Calculated properties

With DFT-HSE06, we obtain for W on Ga's site in zinc-blende GaAs (F-43m) (charge 0, spin 1/2, about D2d symmetry, nucleus: As with 4 Ga at 2.45 to 2.46 Å, 4.7 Å from the atom with the most spin, mean of 4 alike) (remark: the ground state is unsure) a quadrupole coupling constant e²qQ/h of ⁷⁵As of -3.01 MHz, an EFG asymmetry (Vxx − Vyy)/Vzz of 0.44 and an atomic spin population (Voronoi partitioning) of 0.000 electrons.